Computed values

Task: estimate the r2SCAN+D3(BJ)-ATM result for a neutral P vacancy (site 1 of 2) in Al5P3As2 (C2) (30-atom cell, from the pure elements) (remark: doubtful: it includes the strain energy of another functional's geometry).
Answer: formation energy 4.86 eV

Q: What does r²SCAN give for S substituting for Se in Zn2OSe (I-42d) (1 in 8)?
A: The a-axis lattice constant is 5.082 Å, the c lattice constant is 10.11 Å, the average of the 4 shortest interatomic distances from the doping site is 2.354 Å and the change in cell volume per atom is -0.947 %.

Task: estimate the r²SCAN result for monoclinic ordered GaAs0.125P0.375Sb0.5 (C2/m, monoclinic).
Answer: mean interatomic distance between phosphorus and its 6 nearest neighbouring atoms 2.556 Å and mean interatomic distance between arsenic and its 6 nearest neighbouring atoms 2.614 Å

Q: What does GGA-PBEsol give for the point defect Rb_Cs in tetragonal CsLiCdTe2 (I-4m2, tetragonal) (1/9 substitution)?
A: The substitution energy E_sub is 0.20 eV.

Task: estimate the HSE result for the point defect P_Se (site 2 of 2) in monoclinic ordered ZnS0.375Se0.25Te0.375 (Pm, monoclinic) (1/4 substitution) (remark: doubtful: it includes the strain energy of another functional's geometry).
Answer: substitution energy E_sub 2.16 eV

Task: estimate the HSE03 result for a (100)-oriented tetragonal V8Cr surface (I4/mmm, tetragonal) (8.8 Å thick film).
Answer: mean density of states in a window of roughly ±0.2 eV centred on EF 0.834 states/eV per atom

Q: What does HSE give for tetragonal Rb2CrCl4 (I4/mmm, tetragonal) (remark: doubtful: it includes the strain energy of another functional's geometry)?
A: The formation enthalpy is -1.83 eV per atom.

Task: estimate the vdW-DF-cx result for the neutral point defect Y_Ir (5-fold site) in CaBe2Ge2-type YIr2Si2 (30-atom simulation cell, with respect to the elemental phases) (remark: doubtful: it includes the strain energy of another functional's geometry).
Answer: formation energy 3.77 eV

Task: estimate the N12-SX result for the (10-10) surface of MgTiN2 (R-3m) (3.5 Å film).
Answer: calculated bandgap 1.81 eV

Task: estimate the r2SCAN+D3(BJ) result for orthorhombic TaW3S4Se4 (Pmm2, orthorhombic).
Answer: mean density of states in a window of roughly ±0.4 eV centred on EF 0.268 states/eV per atom

Task: estimate the LDA result for a neutral Y-on-Al antisite in YSc2AlN4 (C2/m) (32-atom cell, from the pure elements) (remark: doubtful: it includes the strain energy of another functional's geometry).
Answer: formation energy -1.93 eV

Q: What does r²SCAN give for triclinic ordered Ni2BiSbAs0.5P1.5 (P1, triclinic)?
A: The volume per atom is 17.7 Å^3/atom.

Q: What does MACE-MPA-0 (machine-learned potential) give for a neutral Mg vacancy in MgTiCu4 (F-43m) (24-atom cell, from the pure elements)?
A: The formation energy is 1.82 eV.

Task: estimate the r²SCAN result for a (101)-oriented tetragonal ordered Sn0.5Ge0.5Se2 surface (P-42c, tetragonal) (10.1 Å thick film).
Answer: calculated bandgap 1.22 eV

Task: estimate the BLYP result for the point defect Al_Sn (6-fold site) in orthorhombic CuCo2Sn2 (Pmma, orthorhombic) (with 12.5% aluminum).
Answer: mean density of states in a window of roughly ±0.4 eV centred on EF 0.715 states/eV per atom, spin polarization ratio near the Fermi energy -9.96 %, total spin moment ms of the cell 2.078 Bohr magnetons and maximum spin magnetic moment on a single atom 0.346 Bohr magnetons

Q: What does HISS give for tetragonal ordered Zr0.5Ti0.5IrCoZn (P-4m2, tetragonal)?
A: The mean density of states in a window of roughly ±0.4 eV centred on EF is 0.088 states/eV per atom.

Task: estimate the HSE result for a (010)-oriented orthorhombic Mg2SiO4 surface (Fddd, orthorhombic) (7.0 Å thick film).
Answer: electron affinity 3.23 eV

Task: estimate the GGA-PBEsol result for the (100) surface of SrMg2O3 (Immm) (10.0 Å film).
Answer: valence band maximum below the vacuum level 4.48 eV

Task: estimate the r2SCAN+rVV10 result for Ru substituting for Ti in TiS3 (P21/m) (1 in 8).
Answer: a-axis lattice constant 5.059 Å, b lattice parameter 3.375 Å, c lattice constant 8.881 Å, average of the 8 shortest interatomic distances from the doping site 2.527 Å and change in cell volume per atom 1.169 %

Task: estimate the GGA-PBEsol result for the point defect Zn_Mg in tetragonal CsMg4Bi3 (P4/mmm, tetragonal) (1/16 substitution).
Answer: substitution energy E_sub 0.81 eV

Q: What does GGA-PBEsol give for a (100)-oriented tetragonal LiAgMoO4 surface (I-4, tetragonal) (7.6 Å thick film)?
A: The surface formation energy is 0.27 J/m2.

Task: estimate the HSE result for a (100) film of Sc4TiAs5 (about 8 Å thick ({310} on the underlying cubic axes), with Lu for the outermost Sc).
Answer: E_vac − EF 3.85 eV

Task: estimate the optB86b-vdW result for the point defect Ge_Al in tetragonal Sr3AlO4F (I4/mcm, tetragonal) (1/4 substitution) (remark: doubtful: it includes the strain energy of another functional's geometry).
Answer: substitution energy E_sub 5.51 eV

Q: What does v2-sregTM give for a (10-10) film of Ca6AuSb2 (~14 Å thick, indexed on the ordered crystal's axes, outermost Ca replaced by Ba)?
A: The mean density of states in a window of roughly ±0.2 eV centred on EF is 0.541 states/eV per atom.

Q: What does LDA give for a sheet of trigonal ordered In0.5Ga0.5S0.5Se0.5 (P3m1, trigonal) (2-layer stack)?
A: The electron effective mass m* is 0.17 m0.

Task: estimate the MVS result for a (10-11)-oriented trigonal CaIr2O6 surface (P-31m, trigonal) (9.9 Å thick film) (remark: doubtful).
Answer: electron affinity 5.42 eV

Task: estimate the HSE result for the neutral point defect V_Mg in orthorhombic MgAg2GeS4 (Pmn21, orthorhombic) (periodic cell with 32 atoms).
Answer: calculated widest band gap in the vicinity of the Fermi level 2.150 eV and calculated electronic gap between occupied and empty levels 0.000 eV

Task: estimate the GGA-PBEsol result for a neutral Hf vacancy (site 3 of 3) in Hf3Zr4TiN8 (Cm) (48-atom cell).
Answer: mean density of states in a window of roughly ±0.4 eV centred on EF 0.297 states/eV per atom

Q: What does GGA-PBEsol give for Y2VAsO8 (I-4m2)?
A: The volume per atom is 13.1 Å^3/atom.

Q: What does HISS give for cubic In6Ga2PtO8 (Fm-3m, cubic)?
A: The calculated widest band gap in the vicinity of the Fermi level is 2.133 eV and the calculated electronic gap between occupied and empty levels is 2.133 eV.

Task: estimate the HSE result for Zr5RuFe4 (P4/mmm).
Answer: mean density of states in a window of roughly ±0.2 eV centred on EF 0.524 states/eV per atom, spin polarization ratio near the Fermi energy -23.37 % and maximum spin magnetic moment on a single atom 2.433 Bohr magnetons

Q: What does HSE give for a (100)-oriented triclinic CuClI surface (P-1, triclinic) (12.0 Å thick film)?
A: The E_vac − EF is 6.63 eV.